Simulation summary

A neutral interstitial hydrogen atom in hexagonal Y3Ir2In4 [No. 174] (27-atom cell, from the pure elements) was studied in DFT-PBEsol, where its ΔEf equals -0.51 eV.